DFT results

The reaction O-ZrCl3* + H2O → O-ZrCl2(OH)* + HCl (co-reactant's ligand exchange; following O-H* + ZrCl4 → O-ZrCl3* + HCl; the grafted Zr is bonded to one O and two OH of the surface) on hydroxylated hexagonal La2O3(0001) (10.0 OH nm⁻²) (cell cross-section 1.20 nm² parallel to the surface) was studied in rev-vdW-DF2//r2SCAN+rVV10 (remark: not checked against measurements), where its E_ads before reaction (negative = bound) equals -0.88 eV, its E(separated products) − E(separated reactants) equals 0.57 eV, its energy change from separated reactants to products still adsorbed on the surface equals 0.04 eV and its product desorption energy equals 0.54 eV.

Within r²SCAN, an O atom (bonded to 3 Ga; 3.00 Å from the defect) at an O vacancy holding two H (charge 0; as two H on metals; the missing O was bonded to 1 In and 2 Ga; nearest metals Ga at 2.0 Å, In at 2.0 Å, Ga at 2.4 Å, Ga at 3.0 Å and Ga at 3.2 Å) in amorphous In-Ga oxide (In:Ga = 1:5) (remark: such values missed their lab check; a learned potential made the glass) is found to have a C_Q (e²qQ/h) of ¹⁷O of 5.48 MHz and a quadrupolar asymmetry parameter η_Q of 0.40.

Hf0.5Zr0.5O2:(Al,H) in the polar Pca2₁ phase, 3.12% cation-site Al and 1.56% anion-site H (zero stress, one Zr16Hf15AlO63H special quasirandom structure (SQS)) was studied in HSE (remark: not checked against measurements), where its direction-averaged optical permittivity equals 4.54.

Within RPBE on r2SCAN geometries, Y at the Si position in RuSi [No. 221] (remark: not checked against measurements) is found to have a heat of solution of yttrium (references: bulk Y and bulk Si) of 1.01 eV.

The band of the rock of CH3 bonded to Si (the lower in wavenumber of 2 such; one mode per cell) at the reacting site after the step O-H* + SiMe3(NEt2) → O-SiMe2(NEt2)* + CH4 on OH-terminated α-cristobalite SiO2(101) with 4.9 single Si-OH groups per nm² (cell covering 1.6 square nanometres) was studied in GGA-PBEsol (remark: not checked against measurements; the product may have lower forms), where its infrared band strength per cell for out-of-plane polarisation equals 1.3 km/mol.

Within r²SCAN, CoSi [No. 198] (B20 structure, relaxed shear on (001) along [110]) is found to have a ρv² of the slowest elastic wave under 21% shear strain of 48.5 GPa.

Within HSE, a complex of N at the O position and Sc at the Zr position in monoclinic ZrO2 (charge +1, spin 1/2, on the O site with 3 Zr at a mean 2.09 Å, about C1 symmetry, nucleus: Zr with 6 O at 2.06 to 2.27 Å and 1 N at 2.25 Å, 2.25 Å from the atom with the most spin) (remark: the isotropic part is numerically unsure by about 3 MHz; the isotropic part lacks core polarization) is found to have a ⁹¹Zr isotropic hyperfine coupling constant of 11.3 MHz.

Within HSE06 on r2SCAN geometries, a Ga atom (bonded to 4 O at 1.83 to 1.90 Å) (the 3rd highest in coupling of 3 such) in amorphous Ga-Zn oxide (Ga:Zn = 2:1) (defect-free, quenched sample 6) (remark: such values missed their lab check; a learned potential made the glass) is found to have a ⁷¹Ga QCC (C_Q) of -16.9 MHz.

The band of the umbrella of CH3 bonded to N (3 modes per cell) at the reacting site after the step SiMe2(NMe2)2 → SiMe2(NMe2)* + NMe2* on adsorbate-free α-Al2O3(0001) (cell covering 1.4 square nanometres) was studied in r2SCAN+rVV10 (remark: not checked against measurements; other bonds also changed, which the equation doesn't show; the product may have lower forms), where its infrared band strength per cell for out-of-plane polarisation equals 0.5 km/mol.

the cyclo[CCHCH2CHCCHCH2CH] surface species on platinum (111) was studied in rev-vdW-DF2, where its closest C(ads)–Pt(surf) contact equals 2.03 angstrom and its maximum C-C bond length within the adsorbate equals 1.53 angstrom.

Within RPBE on r2SCAN geometries, La migration by the vacancy mechanism in NbC [Fm-3m] (on Nb's site, paired with a vacancy of Nb) (remark: not checked against measurements; the ideal crystal is unstable in this method; may not be converged with the cell's size; the host rearranges differently round the pair and the lone vacancy; in the lowest pair an atom of C has filled the Nb vacancy and left its own site empty) is found to have a solute–vacancy binding enthalpy at 0 K (positive when the pair is bound) of 0.79 eV.

*CH3N(CH3)CH2CH(O)N(CH3)CH3 → *CH3N(CH3)CH2CHN(CH3)CH3 + *O over Co(0001) was studied in rev-vdW-DF2, where its C-O bond length in the transition state (breaking bond) equals 2.36 angstrom, its magnitude of the TS imaginary frequency with the slab atoms held fixed equals 49 cm-1, its transition-state net Bader charge of the adsorbate equals -0.47 e and its ZPE correction to E_a,fwd equals -0.06 eV.